{"compound": "low-density amorphous InGaZnO4 (5.53 g/cm³)", "system": "Zn atom (bonded to 4 O; 3.46 Å from the defect) at an O vacancy holding one H (charge +1; as H on metal; the missing O was bonded to 2 In and 1 Zn; nearest metals In at 1.9 Å, In at 2.0 Å, In at 3.2 Å, Zn at 3.4 Å and In at 3.4 Å)", "method": "DFT (r2SCAN)", "remark": "not checked against measurements; a learned potential made the glass; includes a lasting rearrangement of the glass; without the cell's charged background, about 0.2 eV higher per unit of positive charge; with the core hole its sign may differ", "Zn 1s XPS binding energy shift (initial-state approximation) referenced to the mean of all Zn sites in the defect-free film [eV]": 0.64, "Zn 1s binding energy shift in the initial-state approximation, relative to the same atom without the defect [eV]": 0.59}
{"compound": "bare W(110) surface", "system": "reaction [C5H14NSi]* + AlMe2(OiPr) → Me* + [C5H14NSi]AlMe(OiPr)* (AlMe2(OiPr) = isopropoxodimethylaluminium) at a full inhibitor layer of (dimethylamino)trimethylsilane (bound by SiMe3(NMe2) → SiC5H14N* + ½ H2; 2.0 per nm²), supercell area 1.48 nm², p_gas = 10 Pa", "method": "transition-state theory on r2SCAN+rVV10", "remark": "not checked against measurements; no saddle was found; other bonds change too; the product can fall back, so it assumes a further step that takes 1 s; the products lie above the transition state; with estimated vibrations", "log10 of the net rate per site in s⁻¹ at 150 °C, for this reaction in the absence of competing ones": -9.8, "log10 of the net rate per site in s⁻¹ at 250 °C, for this reaction in the absence of competing ones": -11.0, "log10 of the net rate per site in s⁻¹ at 350 °C, for this reaction in the absence of competing ones": -11.7}
{"compound": "Al3Zr", "space_group": "I4/mmm", "system": "Ti on Al's site, the 4c Al site, D023 structure", "method": "RPBE", "remark": "not checked against measurements; it's magnetic in only some functionals", "ΔEf relative to the most stable Ti site (Al-rich limit set by E_f = 0 for a native defect) [eV]": 3.30, "ΔEf relative to the most stable Ti site (Zr-rich limit set by E_f = 0 for a native defect) [eV]": 0.71, "relative formation energy of Ti (most stable site = 0) at chemical potentials midway between the two limits [eV]": 1.67}
{"compound": "RuSi", "space_group": "Pm-3m", "method": "RPBE on rescaled r2SCAN geometries", "remark": "not checked against measurements", "area-normalised bulk conductance in the ballistic limit ([010] direction, 300 K) [×10¹⁵ S/m²]": 0.444}
{"compound": "amorphous HfO2 with a surface OH density of 6.7 nm⁻²", "system": "surface O atom (bonded to 2 H and Hf; donating 2 H bonds to O; 1.3 Å below the adsorbate-free surface's top heavy atom) beside reacted tBuCOOH (split into C5H9O2 (on Hf) and H (on O)), surface concentration Γ = 0.84 nm⁻²", "method": "PBEsol ΔSCF on r2SCAN+rVV10 geometries", "remark": "its lab check passed, but had no case like this; one small patch, and a learned potential made the glass; other products may be lower", "O 1s core-electron binding energy (CEBE) from the adsorbate-free substrate's vacuum level on a scale anchored to one measured line [eV]": 538.17, "O 1s core-level shift with respect to the substrate line [eV]": 3.66}
{"compound": "aqueous cleavage of the Si-O bond of Si(CH3)3-OSi(OH)3 (a cluster model of a silylated oxide or low-k film) by HO2⁻ (keeping its O-O bond)", "system": "microsolvated by 3 extra waters, 1 mol/L etchant, associative route", "method": "ωB97M-V/SMD//B3LYP-D4", "remark": "this method missed its lab check", "maximum Gibbs energy rise from the reactants or any minimum to a later transition state at 25 °C [kJ mol⁻¹]": 73.7, "log10 of the reaction rate per bond in 1/s from the Eyring equation at 25 °C with 1 M etchant": -0.1, "log10 k_Eyring (second order, per bond, k in L mol⁻¹ s⁻¹, dilute limit, 25 °C)": 2.5}
{"compound": "gas-phase ion-pair formation e⁻ + 4-MeC6H4NH2 → C6H6N⁺ (SMILES Nc1cc[c]cc1) + CH3⁻ + e⁻", "system": "parent molecule: 4-methylaniline", "method": "PBE0-D3(BJ)//ωB97X-D3(BJ)", "remark": "not checked against measurements", "thermochemical reaction threshold ΔE(0 K) [eV]": 11.93}
{"compound": "CoIn5Y", "space_group": "P4/mmm", "system": "structure optimized with r2SCAN", "method": "HSE06 + Boltzmann transport with a constant relaxation time", "remark": "the same calculation in r2SCAN missed its lab check on Hall coefficients for a constant mean free path", "low-field Hall coefficient R0 for H ∥ a at T = 295 K [×10⁻¹⁰ m³/C]": 1.79, "low-field ordinary Hall coeff. (295 K, B ∥ c, n-type negative) [×10⁻¹⁰ m³/C]": -3.72, "ordinary RH at 295 K (low-field limit, directional average, negative if electron-like) [×10⁻¹⁰ m³/C]": -0.047}